{"formula": "N on O's site near the interface of amorphous Al2O3 on amorphous InGaZnO4", "case": "1.4 Å into the amorphous Al2O3 from interface 2, at a site bonded to 3 Al", "xc": "r2SCAN", "remark": "one site in one model; one charge is only metastable; the glass itself may hold the carrier; the same calculation in HSE06 missed its lab check", "transition level above valence band of amorphous InGaZnO4 (+1/0) [eV]": -0.21}